When thermal ALD of Ru on Ru(0001) from Ru(C6H6)(tmm), then NH3, then H2 (doses: 10 Pa for 2 s then 100 Pa for 10 s then 100 Pa for 10 s, with 5 s purges, tmm: trimethylenemethane) is calculated with a mean-field microkinetic model on RPBE//rev-vdW-DF2 (worse than guessing on published processes) (remark: this model missed its lab check; the model has no sink for the precursor's carbon, so any that stays limits growth; no growth of Ru; that may be false, as this functional puts deposition too far uphill), the net Ru loading per cycle at T = 100 °C is 0.00 atoms/nm², the net Ru loading per cycle at T = 200 °C is 0.00 atoms/nm², the net Ru loading per cycle at T = 300 °C is 0.00 atoms/nm² and the net Ru loading per cycle at T = 400 °C is 0.00 atoms/nm².
We ran a mean-field microkinetic model on r2SCAN+rVV10//rev-vdW-DF2 (worse than guessing on published processes) on thermal ALD of RuSi on Ru/Si-terminated CsCl-type RuSi(110) from Ru(dmbd)(CO)3, then SiH2I2 (doses: 10 Pa for 2 s then 100 Pa for 10 s, with 5 s purges, dmbd: 2,3-dimethylbutadiene) (remark: this model missed its lab check; growth from the precursor alone may be false; the model has no sink for the precursor's carbon, so any that stays limits growth; some by-products' volatility is assumed; no growth of RuSi, with solid SiC favoured; that may be false, as this functional puts deposition too far uphill) and found that its net Ru loading per cycle at T = 100 °C is 0.00 atoms/nm² and its net Si loading per cycle at T = 100 °C is 0.00 atoms/nm².